Computed values

| compound | system | theory | remark | result |
|---|---|---|---|---|
| hydroxyl-terminated monoclinic HfO2 (-111) (terminal OH: 2.3 nm⁻², bridging OH: 2.3 nm⁻², H2O: 2.3 nm⁻²) | surface O atom (bonded to H and Hf, and to Zn of the adsorbate; level with the adsorbate-free surface's top heavy atom) beside the adsorbed product of the step O-H* + ZnEt2 → O-ZnEt* + C2H6, θ = 0.76 nm⁻² | HSE06 ΔSCF on r²SCAN+rVV10 geometries | its lab check passed, but had no case like this; the product may have lower forms | core-level O 1s binding energy (from the vacuum level of the adsorbate-free surface, calibrated to one measured line) 535.97 eV; core-level O 1s binding-energy shift (relative to the substrate's own line) 1.24 eV |
| α-cristobalite SiO2(101) with OSiMe3 and OH coverages of 2.4 and 2.4 nm⁻² | surface O atom (bonded to H and Si, and to B of the adsorbate; 3.3 Å below the adsorbate-free surface's top heavy atom) beside intact adsorbed BH3, θ = 0.61 nm⁻² | r²SCAN ΔSCF on r²SCAN+rVV10 geometries | its lab check passed, but had no case like this; one of several forms of this termination; at best metastable, as a reacted form is lower | core-level O 1s binding energy (from the vacuum level of the adsorbate-free surface, calibrated to one measured line) 539.27 eV; core-level O 1s binding-energy shift (relative to the substrate's own line) 2.00 eV; initial-state part of the O 1s shift (relative to the substrate's own line) 1.72 eV; final-state (screening) part of the O 1s shift (relative to the substrate's own line) 0.28 eV |